Computed values

1. cubic BAs [F-43m], As on B's site next to interstitial H, charge -1, atom: As with 1 H at 1.58 Å and 4 As at 2.39 to 2.59 Å, part of the defect: HSE06 ΔSCF on r²SCAN geometries (remark: such values missed their lab check; one k-point can split like atoms by about 0.3 eV) core-level As 3d binding-energy shift (relative to the perfect crystal) -1.14 eV